Simulation summary

A Sn substitutional on Bi (SnBi) in NaMnBi [P4/nmm] (site fraction 1/8) was studied in MACE-MPA-0 (machine-learned potential) (remark: doubtful), where its substitution energy equals 0.3 eV.

A Pt substitutional on Si (PtSi) in wurtzite-stannite MgCu<sub>2</sub>SiSe<sub>4</sub> (site fraction 1/4) was studied in MACE-MPA-0 (machine-learned potential), where its substitution energy equals 1.8 eV.

Within SevenNet-0 (machine-learned potential), a Ta substitutional on Nb (TaNb) in Ti<sub>4</sub>NbAl<sub>11</sub> [P4mm] (site fraction 1/4) is found to have a substitution energy of 0.3 eV.

Within r2SCAN+rVV10, a Sb substitutional on Bi (SbBi) in LaNiBi [P6<sub>3</sub>/mmc] (site fraction 1/12) is found to have a substitution energy of -0.8 eV.

Within r2SCAN, Mg substituting for Ag (site 4 of 6) in AuAg3In2 [P3m1] (1 in 24) is found to have a substitution energy of -0.3 eV.

A P substitutional on Se (PSe) (site 1 of 5) in HfSSe [P1] (site fraction 1/10) was studied in TM (remark: doubtful: it includes the strain energy of another functional's geometry), where its substitution energy equals 2.1 eV.

Within HSE06, a Br substitutional on I (BrI) (5-fold site) in cesium calcium iodide [Cmcm] (site fraction 1/18) is found to have a substitution energy of -0.5 eV.

P substituting for Bi in SrPd2Bi [R-3m] (1 in 8) was studied in HSE06, where its substitution energy equals 0.2 eV.

A Si substitutional on Ga (SiGa) (site 6 of 6) in Ga<sub>6</sub>AlP<sub>2</sub>As<sub>5</sub> [Cm] (site fraction 1/12) was studied in PBEsol (remark: doubtful), where its substitution energy equals 1.3 eV.

Sn substituting for Ga in Nb10Ga6C [P-31m] (1 in 12) was studied in PET-OMAD-S (machine-learned potential), where its substitution energy equals 0.6 eV.

Within optB88-vdW, a Li substitutional on Mg (LiMg) in CaMgCu [P2<sub>1</sub>/c] (site fraction 1/8) (remark: doubtful: it includes the strain energy of another functional's geometry) is found to have a substitution energy of 0.2 eV.

Within PET-OMAD-S (machine-learned potential), an Al substitutional on In (AlIn) (site 4 of 6) in ordered InP<sub>0.5</sub>Sb<sub>0.5</sub> [Pm] (site fraction 1/12) is found to have a substitution energy of -0.4 eV.

Au substituting for Rh in Y4RhAl [F-43m] (1 in 4) was studied in r2SCAN+SOC, where its substitution energy equals 0.1 eV.

Within SevenNet-l3i5 (machine-learned potential), a Pt substitutional on Ir (PtIr) (4-fold site) in Mg<sub>2</sub>Ir<sub>5</sub>AlB<sub>2</sub> [P4/mbm] (site fraction 1/20) is found to have a substitution energy of -0.1 eV.

Within MACE-MPA-0 (machine-learned potential), Ge substituting for O (4-fold site) in perovskite YTiO3 [Pnma] (1 in 24) is found to have a substitution energy of 7.7 eV.

An Al substitutional on Ti (Al<sub>Ti</sub>) (site 1 of 2) in Ti<sub>2</sub>VMoC<sub>4</sub> [R3m] (site fraction 1/8) was studied in PBEsol (remark: doubtful: the cells may differ in a second way, such as a distortion that only some of them made, so their differences needn't come from the stated change), where its substitution energy equals 2.8 eV.

A Cs substitutional on Rb (CsRb) (site 2 of 2) in Rb<sub>2</sub>Po<sub>3</sub> [Cc] (site fraction 1/12) was studied in PBEsol, where its substitution energy equals -0.1 eV.

Within PBEsol+D3(BJ), an As substitutional on Se (AsSe) (next to 2 Hg and 2 Zn) in CdHg<sub>2</sub>Zn<sub>2</sub>Se<sub>5</sub> [F222] (site fraction 1/15) (remark: doubtful: it includes the strain energy of another functional's geometry) is found to have a substitution energy of 1.6 eV.

An In substitutional on Cr (In<sub>Cr</sub>) in V<sub>2</sub>CrS<sub>6</sub> [P-1] (site fraction 1/4) was studied in r2SCAN+D3(BJ) (remark: doubtful), where its substitution energy equals 1.7 eV.

Within N12, a Sb substitutional on Sn (SbSn) in GeSi<sub>2</sub>C<sub>2</sub>Sn [P6<sub>3</sub>mc] (site fraction 1/8) (remark: doubtful: it includes the strain energy of another functional's geometry) is found to have a substitution energy of 1.6 eV.

Within PBEsol, Be substituting for Si (next to 4 Hf and 4 Si) in HfSi2 [C2/c] (1 in 20) is found to have a substitution energy of 0.5 eV.

Within HSE06, an In substitutional on Sn (InSn) in Na<sub>2</sub>SnBr<sub>4</sub> [Cmmm] (site fraction 1/4) is found to have a substitution energy of 0.3 eV.

Within HSE06, a S substitutional on O (SO) (site 7 of 8) in AgNb<sub>3</sub>O<sub>8</sub> [Cm] (site fraction 1/24) (remark: doubtful: it includes the strain energy of another functional's geometry) is found to have a substitution energy of 3.8 eV.

Within r2SCAN, a Sc substitutional on Ta (ScTa) (site 2 of 2) in ordered Ta<sub>0.8</sub>Nb<sub>0.2</sub>Ir [P4/mmm] (site fraction 1/16) is found to have a substitution energy of -0.1 eV.

Within TM, Cu substituting for Ru in RuRhNi2Al4 [P4/mmm] (1 in 4) (remark: doubtful: it includes the strain energy of another functional's geometry) is found to have a substitution energy of 0.9 eV.

A Si substitutional on Ga (SiGa) (next to 1 N) in Ga<sub>3</sub>N<sub>2</sub>P [P3m1] (site fraction 1/12) was studied in r2SCAN, where its substitution energy equals 0.0 eV.

Within LDA, Nb substituting for S in SO3 [P21/c] (1 in 8) (remark: doubtful: it includes the strain energy of another functional's geometry) is found to have a substitution energy of -2.4 eV.

Within PBEsol, a Sb substitutional on Sn (SbSn) (site 3 of 4) in La<sub>3</sub>Ru<sub>2</sub>Sn<sub>7</sub> [P2/m] (site fraction 1/14) is found to have a substitution energy of -0.2 eV.

An In substitutional on Sn (InSn) (7-fold site) in Ru<sub>3</sub>Sn<sub>7</sub> [Im-3m] (site fraction 1/28) was studied in HSE06 (remark: doubtful), where its substitution energy equals 0.5 eV.

Within r2SCAN, a Sn substitutional on In (SnIn) (site 1 of 2) in YZnIn<sub>6</sub> [P4/mmm] (site fraction 1/24) is found to have a substitution energy of 0.1 eV.

A Cu substitutional on Ag (CuAg) (site 2 of 4) in Ag<sub>4</sub>HgGe<sub>2</sub>S<sub>7</sub> [Cc] (site fraction 1/8) was studied in WC, where its substitution energy equals -0.3 eV.

A Pd substitutional on Al (PdAl) in wurtzite aluminum nitride (site fraction 1/36) was studied in r2SCAN+rVV10, where its substitution energy equals 7.4 eV.